First-principles data

Ti substituting for Pt (next to 6 Se) in PtSSe (P3m1) (1 in 8) was studied in vdW-DF-cx (remark: doubtful: it includes the strain energy of another functional's geometry), where its substitution energy equals -2.01 eV.
In substituting for Ir in RuIrSi2 (P4/mmm) (1 in 8) was studied in DFT-LDA (remark: doubtful: it includes the strain energy of another functional's geometry), where its substitution energy equals 3.59 eV.
Within WC, a P substitutional on Si (P$_\text{Si}$) (next to 4 Si) in ordered Sn$_{0.25}$Si$_{0.75}$ (P-3m1) (1 in every 24 substituted) (remark: doubtful: it includes the strain energy of another functional's geometry) is found to have a substitution energy of 0.18 eV.
Ag substituting for Ir in Ir2Pd (I4/mmm) (under -0.8% of biaxial strain in the (001) plane, 1 in 18) was studied in DFT (PBEsol), where its substitution energy equals 1.09 eV.